First-principles data

Formula  Space group  Method  E_f [eV per atom]
Cs12P4O3Se5S8  P1  r2SCAN meta-GGA  -1.38